Formula & Space group & Functional & Result & observed \\
\hline
W$_{2}$CuSrO$_{8}$ & P$\bar{1}$, triclinic & r2SCAN+U & Néel transition temperature 8.6 K; magnetic transition temperature from mean-field theory (MFT) 32 K; Weiss constant θ -41 K; spin-wave bandwidth 19 meV; max. magnon speed 16 km s⁻¹; slowest spin-wave velocity v$_{sw}$ 1.1 km s⁻¹ & - \\
TcSr$_{2}$O$_{4}$ & I4/mmm, tetragonal & r2SCAN meta-GGA & Néel transition temperature 465 K; magnetic transition temperature from mean-field theory (MFT) 1060 K; Weiss constant θ -995 K; spin-wave bandwidth 216 meV; max. magnon speed 93 km s⁻¹ & - \\
WO$_{5}$P & C2/c, monoclinic & r2SCAN+U & Néel transition temperature 37 K; magnetic transition temperature from mean-field theory (MFT) 52 K; Weiss constant θ -11 K; spin-wave bandwidth 38 meV; max. magnon speed 9.6 km s⁻¹; slowest spin-wave velocity v$_{sw}$ 6.9 km s⁻¹ & - \\
BaCaMnS3 & Pnma & r2SCAN meta-GGA & Néel transition temperature 43 K; magnetic transition temperature from mean-field theory (MFT) 265 K; Weiss constant θ -309 K; spin-wave bandwidth 30 meV; max. magnon speed 18 km s⁻¹ & - \\
HfCrNaS$_{4}$ & P2/m, monoclinic & r2SCAN meta-GGA & Néel transition temperature 50 K; magnetic transition temperature from mean-field theory (MFT) 105 K; Weiss constant θ 35 K; spin-wave bandwidth 34 meV; max. magnon speed 5.6 km s⁻¹; slowest spin-wave velocity v$_{sw}$ 0.93 km s⁻¹ & - \\
BiCoO(PO4) & P21/c & r2SCAN+U & Néel transition temperature 9.9 K; magnetic transition temperature from mean-field theory (MFT) 14 K; Weiss constant θ -6.9 K; spin-wave bandwidth 3.2 meV; max. magnon speed 1.4 km s⁻¹; slowest spin-wave velocity v$_{sw}$ 0.54 km s⁻¹ & - \\
BaMo$_{2}$O$_{16}$P$_{4}$ & P2$_{1}$/c, monoclinic & r2SCAN+U & Néel transition temperature 0.90 K; magnetic transition temperature from mean-field theory (MFT) 2.6 K; Weiss constant θ -1.6 K; spin-wave bandwidth 1.6 meV; max. magnon speed 1.0 km s⁻¹ & - \\
SrCaMnTiO6 & Pma2 & r2SCAN+U & Néel transition temperature 42 K; magnetic transition temperature from mean-field theory (MFT) 91 K; Weiss constant θ -111 K; spin-wave bandwidth 16 meV; max. magnon speed 6.6 km s⁻¹; slowest spin-wave velocity v$_{sw}$ 1.6 km s⁻¹ & - \\
RuSrO$_{3}$ & P2$_{1}$/m, monoclinic & r2SCAN meta-GGA & Néel transition temperature 85 K; magnetic transition temperature from mean-field theory (MFT) 130 K; Weiss constant θ 11 K; spin-wave bandwidth 52 meV; max. magnon speed 13 km s⁻¹; slowest spin-wave velocity v$_{sw}$ 5.3 km s⁻¹ & RuSrO3 (perovskite, Pnma): Curie-Weiss temperature = 161 K (magnetic susceptibility) \\
Nb$_{4}$MnO$_{12}$ & P1, triclinic & r2SCAN+U & Néel transition temperature 3.3 K; magnetic transition temperature from mean-field theory (MFT) 6.0 K; Weiss constant θ -6.5 K; spin-wave bandwidth 1.1 meV; max. magnon speed 0.66 km s⁻¹; slowest spin-wave velocity v$_{sw}$ 0.23 km s⁻¹ & - \\
MoLaBa$_{2}$O$_{6}$ & C2/m, monoclinic & r2SCAN+U & Néel transition temperature 19 K; magnetic transition temperature from mean-field theory (MFT) 41 K; Weiss constant θ -42 K; spin-wave bandwidth 22 meV; max. magnon speed 15 km s⁻¹; slowest spin-wave velocity v$_{sw}$ 1.4 km s⁻¹ & - \\
V$_{2}$MnMgO$_{6}$ & Cm, monoclinic & r2SCAN+U & Néel transition temperature 31 K; magnetic transition temperature from mean-field theory (MFT) 177 K; Weiss constant θ -29 K & - \\